Within DFT-PBEsol, MoCrC2 (P-3m1) (on the lattice of MoVC2) is found to have a density of states within about 0.2 eV of the Fermi level of 0.486 states/eV per atom, a mean Fermi velocity of 2.847 10⁵ m/s, a Drude plasma energy (mean over directions) of 3.838 eV, a Drude plasma energy (in the basal plane) of 3.841 eV, a Drude plasma energy (along c) of 3.833 eV and a resistivity times mean free path, ρλ (mean over directions) of 11.66 10⁻¹⁶ Ω m². Within DFT (LDA), NbFeCoSi (F4̄3m) (+3% uniaxial strain along [110]) is found to have a density of states within about 0.2 eV of the Fermi level of 0.422 states/eV per atom, a mean Fermi velocity of 2.088 10⁵ m/s, a spin polarisation near the Fermi level of 50.13 % and a largest spin moment on one atom of 1.113 μB. Ni₂GeSi (Pmn2₁) was studied in WC (remark: doubtful), where its density of states within about 0.2 eV of the Fermi level equals 0.316 states/eV per atom. Mg₂AuCu₃ (R3̄m) (+1.5% biaxial strain in the (0001) plane) was studied in DFT-r2SCAN, where its density of states within about 0.2 eV of the Fermi level equals 0.414 states/eV per atom.